First-principles data

| Crystal | Case | Theory | Remark | Vacuum potential energy step change from the unmodified surface, relative to the deep-slab potential [eV] |
|---|---|---|---|---|
| HCl-adsorbed anatase TiO₂(101) (7.8 HCl/nm², initially bare) | cell area 1.16 nm² | RPBE//r2SCAN+rVV10 | - | 0.92 |
| initially bare Si0.5Ge0.5(100), with buckled dimers (p(2×2)), after adsorbing 16.3 F per nm² | 1.23 nm² cell | RPBE//r2SCAN+rVV10 | a rebuilt layer, which a real surface needn't reach; one random arrangement of the alloy; r2SCAN+rVV10 missed its lab check on level shifts | 1.17 |
| initially bare MgO(100), after replacing 0.7 O per nm² by 2 Br each | 1.41 nm² cell | rev-vdW-DF2//r2SCAN+rVV10 | - | 1.21 |
| reconstruction of the clean β-phase Ga₂O₃ (010) face, with 5.1 O removed per nm² and 2 Cl put in place of each | cell area 1.37 nm² | HSE06//r2SCAN+rVV10 | a rebuilt layer, which a real surface needn't reach | 0.24 |
| hydroxylated monoclinic HfO2(001), with 7.6 bridging OH per nm², after replacing 1.9 OH per nm² by Cl | 1.05 nm² cell | r2SCAN+rVV10 | - | 0.24 |
| InP(110) slab, initially bare, with H surface coverage of 5.4 atoms per square nanometre | cell area 1.47 nm² | RPBE//r2SCAN+rVV10 | r2SCAN+rVV10 missed its lab check on level shifts | -0.27 |
| initially bare amorphous InGaZnO4, after adsorbing 7.7 HBr per nm² | 1.16 nm² cell | rev-vdW-DF2//r2SCAN+rVV10 | a rebuilt layer, which a real surface needn't reach; one patch of a glass that a learned potential made | 0.76 |
| initially bare amorphous Al2O3, after adsorbing 2.7 HF per nm² | 1.11 nm² cell | RPBE//r2SCAN+rVV10 | a rebuilt layer, which a real surface needn't reach; one patch of a glass that a learned potential made | 0.64 |